Calculated properties

Calculations on wurtzite AlN with Sc on 8.33% of the cation sites ((0001) film at +2% biaxial strain, one quasi-random Al44Sc4N48 cell, lowest unconstrained path found for polarization reversal in 48 formula units) with r2SCAN+rVV10 yield a volume per cation site (at the transition state) of 22.01 Å³, a c/a ratio (at the transition state) of 1.544 and a calculated band gap (at the transition state) of 3.95 eV.
Calculations on cubic WAl<sub>12</sub> (space group Im-3) with optB88-vdW//rev-vdW-DF2 yield a harmonic enthalpy of formation at 298 K of -0.102 eV/atom.
Calculations on a free-standing (110) slab of polar orthorhombic (Pca21) HfO<sub>2</sub> with 8 cation layers (polar axis along c, 1 HF adsorbed on each surface per 36 Å² cell) with r2SCAN+rVV10 (remark: not checked against measurements) yield a surface stress along the cell's 5.04 Å edge (positive if tensile) of -1.93 N/m, a surface stress perpendicular to the cell's 5.04 Å edge (positive if tensile) of 0.78 N/m and a magnitude of the shear surface stress along the cell's 5.04 Å edge of 0.01 N/m.
With r²SCAN, we obtain for C on B's site in zinc-blende BP (space group F-43m) (charge +1) an on-site force constant of C (in any direction) of 19.1 eV/Å².
Calculations on the monocation [MnF<sub>2</sub>(H<sub>2</sub>O)<sub>4</sub>]⁺ in water solution (OC-6 geometry, quintet) with ωB97M-V/SMD//B3LYP-D4 with 12 explicit outer waters yield a total intrinsic atomic orbital charge on the outer waters of 0.52 e.
With r2SCAN+rVV10, we obtain for a surface Ti atom (bonded to 4 Si, and to O of the adsorbate; 0.2 Å above the adsorbate-free surface's top heavy atom) beside reacted O3 (split into 3 × O (on Si and Ti)) on clean C54-TiSi<sub>2</sub>(001) (adsorption density 0.64 nm⁻²) (remark: the thin slab distorts; the surface is metastable, as it has a lower form; other products may be lower) a shortest bond length Ti-Si of 2.48 Å, a longest bond length Ti-Si of 2.69 Å and a bond length Ti-O (to the adsorbate) of 1.86 Å.
Calculations on SiH4 adsorbed on Si-terminated PtSi(011) (axes b < a < c) with r2SCAN+rVV10//rev-vdW-DF2 (remark: the same calculation in rev-vdW-DF2 missed its lab check) yield an adsorption energy (negative if bound) of -0.24 eV.
With unimolecular rate theory on ωB97M-V//PBE0-D3(BJ), we obtain for gaseous Rh(acac)3 (10 Pa in 100 Pa of N2, acac: acetylacetonate) (remark: this method missed its lab check on main-group rates) a log10 of an upper bound on the total one-step unimolecular decomposition rate in s⁻¹ (100 °C) of -16.6, a log10 of an upper bound on the total one-step unimolecular decomposition rate in s⁻¹ (200 °C) of -8.3, a log10 of an upper bound on the total one-step unimolecular decomposition rate in s⁻¹ (300 °C) of -3.0, a log10 of an upper bound on the total one-step unimolecular decomposition rate in s⁻¹ (400 °C) of 0.8 and a temperature at which an upper bound on the total one-step unimolecular decomposition rate reaches 0.01 s⁻¹ of 325 °C.
Calculations on a defect pair of a zinc-site vacancy and hydrogen in an interstitial position (V<sub>Zn</sub>–H<sub>i</sub>) in zinc oxide (ZnO) (charge 0, spin 1/2, about C1 symmetry, nucleus: O with 3 Zn at 1.90 to 1.91 Å, 3.46 Å from the atom with the most spin, mean of 2 alike) with HSE yield a net p spin on the atom (in its PAW sphere) of 0.017 electrons.
With transition-state theory on rev-vdW-DF2//r2SCAN+rVV10, we obtain for HfCl4 adsorbed on a full inhibitor layer of HCOOH (bound by HCOOH + NH2* → CHO2* + NH3; 4.3 per nm²) on amorphous Si3N4 with 4.3 NH2 and 4.3 NH per nm² (1.16 nm² cell) (remark: not checked against measurements; one patch of a glass that a learned potential made; the slab has a lower form; with estimated vibrations) a Arrhenius activation energy of molecular desorption (250 °C) of 1.38 eV, a log10 of the rate constant of molecular desorption in s⁻¹ (150 °C) of 0.7, a log10 of the rate constant of molecular desorption in s⁻¹ (250 °C) of 3.8 and a log10 of the rate constant of molecular desorption in s⁻¹ (350 °C) of 5.9.
With ωB97M-V without VV10//ωB97X-D3(BJ), we obtain for gaseous AlH3(NHMe2) (name: (dimethylamine)trihydridoaluminium) a dipole moment of 5.40 D.
With HSE06 + transition-state theory with r2SCAN prefactors, we obtain for O-site vacancy in amorphous quaternary In–Ga–Zn–O, In:Ga:Zn = 2:3:1 (S7 (174-atom structural model)) (remark: a learned potential made the glass; not checked against measurements; a lower path may be missing) a log10 of the defect's diffusivity in cm²/s (charge +2, at 100 °C) of -24.5, a log10 of the defect's diffusivity in cm²/s (charge +2, at 200 °C) of -19.4, a log10 of the defect's diffusivity in cm²/s (charge +2, at 300 °C) of -16.0 and a log10 of the defect's diffusivity in cm²/s (charge +2, at 400 °C) of -13.7.
With r2SCAN+rVV10, we obtain for HBr-covered Si(100), 1.7 molecules/nm² adsorbed on the clean p(2×2) buckled-dimer reconstruction (surface unit cell of 1.18 nm²) (remark: this method missed its lab check on level shifts) a highest occupied level of the slab (relative to vacuum) of -5.47 eV and a lowest unoccupied level of the slab (relative to vacuum) of -4.75 eV.
Calculations on gaseous WO(NMe2)2 (name: bis(dimethylamido)oxotungsten) with ωB97M-V without VV10//ωB97X-D3(BJ) yield a dipole moment of 4.06 D.
Calculations on F loss from Ta(NH<sub>3</sub>)F<sub>4</sub>* to give Ta(NH<sub>3</sub>)F<sub>3</sub>* and F* on the N-terminated (10-11) facet of epsilon-TaN with RPBE//rev-vdW-DF2 (remark: the barrier may be too low, as DFT didn't follow the whole path) yield an activation barrier from the adsorbed reactant of 0.07 eV.
With ωB97M-V/SMD//B3LYP-D4, we obtain for the aqueous cleavage of the Si-O bond of SiF3-OSi(OSiH3)3 (a cluster model of SiO2) by F⁻ (3 further explicit waters, etchant at 1 mol/L, associative path) (remark: this method missed its lab check; the change with temperature is unreliable) a Gibbs energy barrier at 80 °C (largest rise from the reactants or any minimum reached first) of 41.3 kJ/mol and a log10 of the Eyring rate per bond in s⁻¹ (80 °C, 1 mol/L of etchant) of 6.8.
Calculations on Hf<sub>0.5</sub>Zr<sub>0.5</sub>O<sub>2</sub> (Pca2₁) doped with Sn at 6.25% of the cation sublattice (zero external stress, one Hf<sub>15</sub>Zr<sub>15</sub>Sn<sub>2</sub>O<sub>64</sub> SQS supercell, one domain, index 1 for the long axis and 3 for the polar axis, pointing along P relative to fluorite) with DFT-LDA (remark: not checked against measurements) yield a piezoelectric constant e33 of -1.76 C/m², a piezoelectric constant e31 of -1.57 C/m², a piezoelectric constant e32 of -1.60 C/m², a piezoelectric constant e15 of -0.22 C/m² and a piezoelectric constant e24 of 0.67 C/m².
Calculations on the gas-phase dissociation BCl(OiPr) → BCl + OiPr with ωB97M-V//ωB97X-D3(BJ) (remark: not checked against measurements) yield a bond dissociation energy at 0 K of 4.10 eV.
Calculations on the reaction [C2H3O2]* + Hf(NEtMe)4 → NEtMe* + [C2H3O2]Hf(NEtMe)3* (Hf(NEtMe)4 = tetrakis(ethylmethylamido)hafnium) at a full inhibitor layer of acetic acid (bound by AcOH → C2H3O2* + ½ H2; 7.6 per nm²) on clean Ru(0001) surface (1.57 nm² surface unit cell) with optB88-vdW//r2SCAN+rVV10 (remark: not checked against measurements; a surface atom is drawn up, over an unknown barrier; from a constrained structure, not a true saddle) yield a transition-state energy (relative to the separated reactants) of 5.50 eV and an activation barrier (from the adsorbed state) of 6.42 eV.
With r2SCAN with semicore states, we obtain for an O atom (bonded to 1 In and 2 Ga at 1.85 to 2.18 Å) in amorphous InGaZnO4 of low density (5.24 g/cm³) (defect-free, quenched sample 5) (remark: such values missed their lab check; a learned potential made the glass; the sign means little, as η is near 1) a quadrupole coupling C_Q of ¹⁷O of 5.14 MHz.
With r2SCAN+rVV10, we obtain for single lead adatom on suspended monolayer WSe<sub>2</sub> (1H polytype) without defects (at the energy maximum along the penetration reaction coordinate) a deformation energy of the sheet of 7.63 eV.
Calculations on the formation of cyclo[CCCCHCHCH]* and H* from cyclo[CCCHCHCHCH]* on the Si termination of tetragonal WSi<sub>2</sub>(112) with rev-vdW-DF2 (remark: not checked against measurements) yield a reaction energy (each species adsorbed separately) of -0.28 eV.
Calculations on the elementary step *Al(N(CH<sub>3</sub>)<sub>3</sub>) → *Al + *N(CH<sub>3</sub>)<sub>3</sub> over Rh(111) with r2SCAN+rVV10//rev-vdW-DF2 (remark: the same calculation in rev-vdW-DF2 missed its lab check; the slab's lower magnetic state isn't used) yield an activation barrier from the adsorbed reactant of 1.25 eV.
With RPBE//rev-vdW-DF2, we obtain for c-CH<sub>2</sub>CH<sub>2</sub>CH<sub>2</sub>CH<sub>2</sub>CH<sub>2</sub>CH<sub>2</sub>/Ni(111) (remark: the same calculation in rev-vdW-DF2 missed its lab check) an adsorption energy (negative if bound) of 0.37 eV and a formation energy (against CH4(g) and H2(g)) of 5.08 eV.
With LAK ΔSCF on r2SCAN geometries, we obtain for an In atom (with a share of the trapped electrons; neighbours O at 2.13, 2.13 and 2.14 Å; nearest metal In at 2.76 Å; 3.46 Å from the defect) at interstitial H (charge -1; as a hydroxyl; nearest metals Zn at 2.4 Å, Zn at 2.4 Å, Ga at 3.1 Å, In at 3.4 Å and Ga at 3.4 Å) in amorphous In-Ga-Zn oxide (In:Ga:Zn = 1:1:4) (remark: not checked against measurements; a learned potential made the glass; metals trap two of the electrons, and in HSE06 such forms are almost never as stable as charge +1; without the cell's charged background, about 0.2 eV higher per unit of positive charge) a core-level In 3d binding-energy shift (relative to its element's mean in the defect-free film) of -0.29 eV.
With rev-vdW-DF2, we obtain for the CH<sub>3</sub>N(CH)CH<sub>3</sub> adsorbate on W(110) a net Bader charge on the adsorbate of -0.75 e, a work function change on adsorption (one adsorbate per 1.14 nm²) of -0.87 eV and a highest harmonic wavenumber of the adsorbate of 3034 cm-1.
Calculations on Mo(CO)6 adsorbed on a full inhibitor layer of methanesulfonic acid (bound by MeSO3H + OH* → CH3SO3* + H2O; 3.6 per nm²) on non-crystalline Al<sub>2</sub>O<sub>3</sub> with 7.2 surface OH groups per square nanometer (1.11 nm² surface unit cell) with transition-state theory on ωB97M-V//r2SCAN+rVV10 (remark: not checked against measurements; one patch of a glass that a learned potential made; the slab has a lower form; with estimated vibrations) yield a Arrhenius activation energy of molecular desorption (250 °C) of 0.50 eV, a log10 of the rate constant of molecular desorption in s⁻¹ (150 °C) of 10.4, a log10 of the rate constant of molecular desorption in s⁻¹ (250 °C) of 11.6 and a log10 of the rate constant of molecular desorption in s⁻¹ (350 °C) of 12.4.
Calculations on an isolated pair of neutral H and Xe atoms (lowest electronic state found, spin-unrestricted) with scalar-relativistic r2SCAN yield an expectation value of S² (0.05 Å apart) of 0.75, an expectation value of S² (0.07 Å apart) of 0.75, an expectation value of S² (0.1 Å apart) of 0.75, an expectation value of S² (0.125 Å apart) of 0.75, an expectation value of S² (0.15 Å apart) of 0.75 and an expectation value of S² (0.2 Å apart) of 0.75.
Calculations on Zn interstitial in a-Si<sub>4</sub>O<sub>5</sub>N<sub>2</sub> (averaged over the lowest-energy site in each cell) with r2SCAN+rVV10 on r2SCAN geometries (remark: not checked against measurements; a learned potential made the glass; charge or spin leaves the guest in some cells) yield a transition level above valence band (+2/+1) of 1.28 eV and a transition level above valence band (+1/0) of 1.71 eV.
Calculations on rock salt Zn0.67Mg0.33O with uncompensated vacancies on 6.25% of the O sites (fully relaxed, single Zn<sub>32</sub>Mg<sub>16</sub>O<sub>45</sub> SQS) with GGA-PBEsol (remark: the same calculation in r2SCAN+rVV10 missed its lab check) yield an energy relative to the wurtzite phase of 95.4 meV per formula unit.
Calculations on a pair of neutral Ar and Sb atoms in vacuum (collision: head-on, energy: CM frame, electronic state: lowest found) with scalar-relativistic ωB97M-V (remark: not checked against measurements) yield a distance of closest approach (at 1 eV) of 2.657 Å, a distance of closest approach (at 3 eV) of 2.150 Å, a distance of closest approach (at 10 eV) of 1.758 Å, a distance of closest approach (at 30 eV) of 1.456 Å, a distance of closest approach (at 100 eV) of 1.131 Å and a distance of closest approach (at 300 eV) of 0.844 Å.
With ωB97M-V//ωB97X-D3(BJ), we obtain for the gas-phase ion-pair formation e⁻ + GaMe2(GeH3) → GaMe2⁺ + GeH3⁻ + e⁻ (remark: not checked against measurements) a thermochemical threshold energy at 0 K of 7.10 eV.